| Crystal | Symmetry | Theory | B0 [GPa] |
|---|---|---|---|
| manganese scandium titanium oxide (Mn5Sc3Ti4O16) | P2 | r2SCAN meta-GGA | 162 |